{"compound": "abstraction reaction MoCl5 + CH3 → MoCl4 + CH3Cl in the gas phase", "method": "transition-state theory with Eckart tunneling on ωB97M-V//ωB97X-D3(BJ)", "remark": "not checked against measurements; overstated, as the saddle lies below the reactants", "log10 of the fraction of collisions leading to reaction at 100 °C (high-pressure limit)": -5.4, "log10 of the fraction of collisions leading to reaction at 200 °C (high-pressure limit)": -5.3, "log10 of the fraction of collisions leading to reaction at 300 °C (high-pressure limit)": -5.2, "log10 of the fraction of collisions leading to reaction at 400 °C (high-pressure limit)": -5.2}
{"compound": "amorphous MoO3 with 4.1 OH per nm² (a model of molybdenum's native oxide)", "system": "reaction O-H* + Mo(NtBu)2(NMe2)2 → O-Mo(NtBu)2(NMe2)* + HNMe2 (Mo(NtBu)2(NMe2)2 = bis(tert-butylimido)bis(dimethylamido)molybdenum), 1.46 nm² cell, gas at 10 Pa", "method": "transition-state theory on rev-vdW-DF2//r2SCAN+rVV10", "remark": "this method missed its lab check on sticking probabilities; an upper limit; no saddle was found; one patch of a glass that a learned potential made", "log10 of the reaction probability per surface collision at 250 °C": 0.0}